When an In atom (bonded to 5 O; 2.89 Å from the defect) at an O vacancy holding two H (charge +2; as one H on metal and a hydroxyl; the missing O was bonded to 2 Ga and 1 Zn; nearest metals Ga at 1.9 Å, Ga at 1.9 Å, Zn at 2.6 Å, In at 3.6 Å and Ga at 3.8 Å) in low-density a-InGaZnO4 model with ρ = 5.24 g·cm⁻³ is calculated with HSE06 on r2SCAN geometries (remark: such values missed their lab check, which had only other elements; a learned potential made the glass; the sign means little, as η is near 1), the ¹¹⁵In nuclear quadrupole coupling constant (C_Q) is 303 MHz.